tetragonal Be7Cu16PbGe8Te32 [P-4]
functional: HSEsol
formation energy: -0.24 eV per atom

CuV2O6 [Pbcn]
functional: r²SCAN+U+rVV10
formation energy: -1.97 eV per atom